rhombohedral LaAlO3 in R-3c, Ti on La's site; DFT (r2SCAN); Bader charge of the Ti atom (defect charge +1): 2.28 e; Bader charge of the Ti atom (defect charge 0): 1.97 e; Bader charge of the Ti atom (defect charge -1): 1.57 e
2H-molybdenum disulfide, C-F pair (C_S–F_S), 2H polytype, at the measured lattice, charge -1, Cs symmetry, local vibrational mode: the 3rd highest of 4; hybrid DFT (HSE06); harmonic wavenumber: 624 cm-1
indium gallium oxide (amorphous, 3 In per 1 Ga), O atom (bonded to 3 In; 2.14 Å from the defect) at interstitial H (charge +1; as a hydroxyl; nearest metals In at 2.5 Å, In at 2.7 Å, In at 2.9 Å, In at 3.0 Å and In at 3.1 Å); DFT (r2SCAN) (remark: such values missed their lab check; a learned potential made the glass); quadrupole coupling C_Q of ¹⁷O: 4.08 MHz; field-gradient asymmetry η: 0.57
hydroxylated wurtzite ZnO(10-10), with 3.0 terminal OH, 3.0 bridging OH and 3.0 H2O per nm², C atom (in C5H5Mg; bonded to H, 2 C and Mg; one of 5 alike) of the adsorbed product of the step O-H* + MgCp2 → O-Mg(C5H5)* + CpH, coverage 0.75 per nm²; HSE06 ΔSCF on r2SCAN+rVV10 geometries (remark: not checked against measurements; the product may have lower forms); core-level C 1s binding-energy shift (relative to C bonded to H, 2 C and Mg in gaseous MgCp2): -1.65 eV